LAK + Boltzmann transport with a constant mean free path gives hexagonal Lu-Ni-Al compound LuNiAl [P-62m, no. 189] (crystal structure from r2SCAN) (remark: not checked against measurements) a [ρ(B) − ρ(0)]/ρ(0) (orbital, B ⊥ J, mean of three axes, Bλ = 100 T nm) of 2.5 %, a [ρ(B) − ρ(0)]/ρ(0) (orbital, B ⊥ J, mean of three axes, Bλ = 1000 T nm) of 56 %, an orbital LMR at B × MFP = 100 T nm (mean of three axes) of 1.3 % and an orbital LMR at B × MFP = 1000 T nm (mean of three axes) of 26 %.

r2SCAN ΔSCF on r2SCAN+rVV10 geometries predicts that an N atom (in C4H13N2Si; bonded to 2 C and Si) of reacted SiH(NMe2)3 (split into C4H13N2Si (on Al and N) and C2H6N (on Al)) on bare AlN(10-10) (coverage 1.08 per nm²) (remark: its lab check passed, but had no case like this; other products may be lower) has a N 1s BE (vs. E_vac of the adsorbate-free surface, one-point calibration to experiment) of 403.52 eV, a nitrogen 1s core-electron binding energy shift (ΔCEBE) from the same level in the substrate of 2.41 eV, an initial-state contribution to the N 1s core-level shift relative to the substrate peak of 1.52 eV and a final-state component of the N 1s CLS (referenced to the substrate line) of 0.89 eV.

transition-state theory on r2SCAN+rVV10 predicts that RuO4 adsorbed on a full inhibitor layer of benzotriazole (bound by benzotriazole + OH* → C6H4N3* + H2O; 2.1 per nm²), less one molecule per cell, on a-SiO2 (4.1 OH/nm²) (surface cell area 1.45 nm², p = 10 Pa) (remark: not checked against measurements; one patch of a glass that a learned potential made; the reference layer relaxed to a lower form; the slab has a lower form; with estimated vibrations) has a log10(equilibrium coverage) of the molecularly adsorbed species at 250 °C, as a fraction of sites and with reactions neglected of -7.5.

ωB97M-V without VV10//ωB97X-D3(BJ) gives gaseous AsH2I (name: iodoarsine) (remark: not checked against measurements) a mean static electronic polarizability volume α′ of 10.3 Å3.

r2SCAN + transition-state theory with r2SCAN vibrations predicts that a single ruthenium atom adsorbed on the Al/Ru-terminated (112) face of Ru2Al3 in the Os2Al3 structure (ideal surface with the energetically preferred termination) (remark: this method missed its lab check on pure metals' adatoms; a lower path may exist; uses lower magnetic states in which it wasn't relaxed; this ideal face wouldn't be stable in equilibrium) has a log10[D_d (cm²/s)] across [-110] at T = 300 °C of -17.2, a log10 of the surface mass-transport diffusivity δD (cm³/s) at 100 °C across [-110], stoichiometric crystal of -48.1, a log10 of the surface mass-transport diffusivity δD (cm³/s) at 300 °C across [-110], stoichiometric crystal of -34.7 and a log10 of the surface mass-transport diffusivity δD (cm³/s) at 400 °C across [-110], stoichiometric crystal of -30.9.

r2SCAN+rVV10 predicts that a 6-atom Au cluster on Ru(0001), with a full layer of H in fcc hollows (lowest in energy among the flat-lying isomers) has a shortest Au-Au internuclear distance in the cluster of 2.70 Å, a shortest bond length to surface H of 2.02 Å, a cluster charge by Bader (QTAIM) partitioning of -0.37 e, a cluster-projected net spin moment, Hirshfeld scheme of 0.0 μB and a cluster–substrate binding energy excluding the relaxation of the detached cluster (positive = bound) of 4.80 eV.

ωB97M-V//r2SCAN+rVV10 with a CCSD(T) cluster correction predicts that the reaction PH3(g) + H* → PH2* + H2(g) (exchange with a surface group; the two bonds swap partners) at a surface Si atom on H-covered Si(001)-2×1 (2.36 nm² cell) (remark: not checked against measurements) has an E_ads before reaction (negative = bound) of -0.28 eV, an energy change on going from the separated reactants to the separated products of -0.24 eV, a ΔE_rxn from the separated reactants to the adsorbed products, prior to desorption of -0.28 eV and an energy required to desorb the gaseous product of 0.04 eV.

HSE06 on r2SCAN geometries predicts that an In atom (bonded to 5 O; 2.70 Å from the defect) at interstitial H (charge -1; as H on metal; nearest metals In at 2.0 Å, In at 2.0 Å, In at 2.7 Å, In at 3.1 Å and In at 3.2 Å) in amorphous In-Zn oxide (In:Zn = 5:1) (remark: such values missed their lab check, which had only other elements; a learned potential made the glass; usually not the lowest form at this charge; includes a lasting rearrangement of the glass; the sign means little, as η is near 1) has a ¹¹⁵In C_Q of 266 MHz.

B3LYP-D4/C-PCM with no outer waters predicts that aqueous [Mn(HPO4)(H2O)5] (octahedral, sextet, ligand bound by 1 phosphoryl O, protonated at phosphoryl O; ligand, in any protonation state: phosphate) has an O–H bond length for the most positively charged H of 0.971 Å, a vibrational zero-point energy of 389.3 kJ mol⁻¹ and a coordination number of Mn of 6.

LAK on r2SCAN geometries predicts that an O atom (neighbours Ga at 1.80 Å (which has 3 O), Ga at 1.89 Å (4 O), Zn at 2.13 Å (4 O); 2.6 Å from the defect) at an O vacancy (charge +1; the missing O was bonded to 1 Ga and 3 Zn; nearest metals Ga at 1.8 Å, Zn at 1.9 Å, Zn at 2.1 Å, Zn at 2.6 Å and Ga at 3.1 Å) in amorphous 1:3:6 indium-gallium-zinc oxide (remark: not checked against measurements; a learned potential made the glass; this form is never the stable one in HSE06) has a ¹⁷O isotropic hyperfine coupling constant of -98.0 MHz, a ¹⁷O hyperfine coupling A_xx (smallest-magnitude principal value) of -83.0 MHz, an intermediate-magnitude ¹⁷O A-tensor principal component of -83.0 MHz and a ¹⁷O hyperfine principal value (largest in magnitude) of -128 MHz.

RPBE//rev-vdW-DF2 gives COH_ads → CO_ads + H_ads on silicon-terminated NbSi2(10-12) an E_a from the adsorbed reactant of 0.58 eV.

r2SCAN+rVV10 predicts that the reaction Cl* + H* → HCl(g) (recombinative desorption) at the two atoms of one dimer (Ge-Cl and Ge-H) on otherwise clean 2×1-reconstructed Ge(001) under an in-plane strain of +1.5% (2.64 nm² simulation cell) (remark: not checked against measurements) has an energy change of reaction, final state = separated products of 1.97 eV, a ΔE_rxn (adsorbed products, before desorption) of 1.64 eV and an energy required to desorb the gaseous product of 0.33 eV.

RPBE ΔSCF on r2SCAN+rVV10 geometries predicts that a surface Al atom (bonded to 6 Ru and 3 Al, and to Ti of the adsorbate; 0.1 Å below the adsorbate-free surface's top heavy atom; one of 2 alike) beside reacted TiCl4 (split into Cl3Ti (on Al and Ru) and Cl (on Al and Ru)) on bare RuAl(110) surface (coverage = 1.00/nm2) (remark: its lab check passed, but had no case like this; other products may be lower) has an aluminum 2p3/2 core-electron binding energy shift (ΔCEBE) from the same level in the substrate of 0.26 eV.

scalar-relativistic CCSD(T) predicts that a free pair of neutral selenium and barium atoms (lowest-lying state found, measured from the free-atom dissociation limit) (remark: not checked against measurements) has a V(r = 1.3 Å) of 75.04 eV, a V(r = 1.4 Å) of 51.21 eV, a V(r = 1.5 Å) of 34.58 eV, a V(r = 1.6 Å) of 23.22 eV, a V(r = 1.8 Å) of 9.460 eV and a V(r = 2 Å) of 2.337 eV.

a mean-field microkinetic model on optB88-vdW//rev-vdW-DF2 (worse than guessing on published processes) predicts that Rh deposition on the (111) face of Rh via thermal ALD half-cycles of Rh(acac)3 and NH3 (doses: 10 Pa for 2 s then 100 Pa for 10 s, with 5 s purges, acac: acetylacetonate) (remark: this model missed its lab check; the model has no sink for the precursor's carbon, so any that stays limits growth; no growth of Rh, with solid C favoured; that may be false, as this functional puts deposition too far uphill) has a net Rh growth per cycle at 200 °C of 0.00 atoms/nm².

LAK on r2SCAN geometries gives an H atom (neighbours Zn at 1.83 Å (which has 4 O), Zn at 2.09 Å (4 O); nearest O at 2.21 and 2.30 Å) with the most spin in its sphere at interstitial H (charge 0; as H on metal; nearest metals Zn at 1.8 Å, Zn at 2.1 Å, Ga at 2.4 Å, Zn at 2.4 Å and Zn at 2.9 Å) in amorphous 1:1:4 indium-gallium-zinc oxide (remark: a learned potential made the glass; this form is never the stable one in HSE06) a ¹H isotropic hyperfine parameter a of 977 MHz, a ¹H A-tensor principal value (smallest by absolute value) of 973 MHz, a principal hyperfine parameter A_ii of ¹H (second largest in magnitude) of 978 MHz and a largest-magnitude eigenvalue of the ¹H hyperfine matrix of 979 MHz.